DFT results

wurtzite GaN (P6_3mc), Sc replacing Ga complexed with a Ga vacancy, charge -1, spin 1, about Cs symmetry, nucleus: Ga with 4 N at 1.85 to 1.98 Å, 3.31 Å from the atom with the most spin, mean of 2 alike by DFT-HSE06 (remark: the isotropic part lacks core polarization) => Fermi contact term for ⁶⁹Ga -5.65 MHz, Ga-69 dipolar hyperfine constant A_dip (A∥ = A_iso + 2A_dip) -0.22 MHz
β-Ga2O3 (C2/m), C replacing O complexed with Mg replacing Ga, charge 0, spin 1/2, on the O site with 3 Ga at a mean 1.91 Å and the Ga site with 6 O at a mean 2.00 Å, about C1 symmetry, nucleus: Ga with 6 O at 1.89 to 2.09 Å, 4.47 Å from the atom with the most spin by r2SCAN on HSE06 geometries (remark: the isotropic part lacks core polarization; in a test radical the isotropic part was over 25% off the all-electron value) => Fermi contact term for ⁶⁹Ga 22.2 MHz, Ga-69 dipolar hyperfine constant A_dip (A∥ = A_iso + 2A_dip) 1.30 MHz